| Formula | Symmetry | Case | Theory | Remark | Surface energy γ [J/m²] | experiment |
|---|---|---|---|---|---|---|
| MgCd2Zn3O6 | P31m | (10-10) surface, 15.3 Å film | GGA-PBE | - | 0.71 | - |
| (010) TiGeO4 surface | Cmmm | 6.4 Å film | r²SCAN | - | 0.89 | - |
| awaruite (Ni3Fe) | - | (111) slab, 8.2 Å film | MACE-MPA-0 (machine-learned potential) | - | 2.30 | - |
| (11-20) ordered Mg0.2Cd0.6Zn0.2Te surface | R3m | 4.5 Å film | GGA-PBEsol | - | 0.25 | - |
| (010) brookite TiO2 surface | Pbca | 9.3 Å film | Buckingham (force field) | - | 2.17 | TiO2 (brookite, Pbca): mean surface energy 1 J/m² (calorimetry) |
| β-ZnP2 | P21/c | (001) surface, 11.2 Å film | LDA | doubtful: it includes the strain energy of another functional's geometry | 0.88 | - |
| (100) InAl2P2As surface | Imm2 | 6.0 Å film | GGA-PBEsol | - | 0.86 | - |
| (11-20) ordered In0.5Al0.5P0.5Sb0.5 surface | P3m1 | 8.5 Å film | PET-OMAD-S (machine-learned potential) | - | 0.36 | - |
| (110) B1 InN surface | - | 21.4 Å film | GGA-PBEsol | - | 1.68 | - |
| (100) PtCoAl surface | I4mm | 4.1 Å film | MACE-MPA-0 (machine-learned potential) | - | 1.85 | - |
| (010) CoFe surface | Cmmm | 8.0 Å film | EAM (force field) | - | 1.78 | - |
| (11-20) Co2NiSi6 surface | P-3m1 | 3.8 Å film | LDA | doubtful: it includes the strain energy of another functional's geometry | 1.94 | - |
| (010) SrSO3 surface | P21/m | 7.9 Å film | vdW-DF2 | - | 0.79 | - |
| SnGe4C | P3m1 | (11-20) surface, 5.9 Å film | optB88-vdW | doubtful: it includes the strain energy of another functional's geometry | 0.39 | - |
| (11-20) ordered Mg0.5Zn0.5Se surface | R3m | 4.1 Å film | GGA-PBE | - | 0.30 | - |
| Cd2Al5 | I4/mmm | (100) surface, 5.9 Å film | PET-OMat-S (machine-learned potential) | - | 0.57 | - |
| (10-10) HfZr2N3 surface | P-3m1 | 11.1 Å film | GGA-PBEsol | - | 2.79 | - |
| (001) rutile HfO2 surface | - | 4.8 Å film | GGA-PBEsol | - | 2.43 | - |
| (11-20) PtCoO2 delafossite surface | - | 7.0 Å film | GGA-PBEsol | - | 1.88 | - |
| (11-20) Na3ClI2 surface | P-3m1 | 8.8 Å film | PET-MAD-S 1.6 (machine-learned potential) | - | 0.24 | - |
| α-alane (AlH3) | - | (11-20) slab, 11.2 Å film | PET-MAD-S 1.6 (machine-learned potential) | - | 0.68 | - |
| (110) Mn2CdSi surface | P4/mmm | 5.8 Å film | PET-OMat-S (machine-learned potential) | - | 1.12 | - |
| (100) KLaTi2O6 surface | I-42m | 8.3 Å film | GGA-PBE | - | 0.80 | - |
| (111) VPt3 surface | Pm-3m | 6.8 Å film | SevenNet-l3i5 (machine-learned potential) | - | 1.52 | - |